Within r²SCAN, rock-salt thorium monocarbide (space group Fm-3m, no. 225) is found to have an in-plane strain for the best match to a 4H-SiC(0001) substrate without symmetry breaking of 6.3 %, a minimum matching area on 4H-SiC(0001) within 2% lattice mismatch of 82 Å², a lattice mismatch strain on 4H-SiC(0001) (best simple match that preserves symmetry) of 18.9 % and a misfit strain for the best simple match to 4H-SiC(0001) of 14.8 %.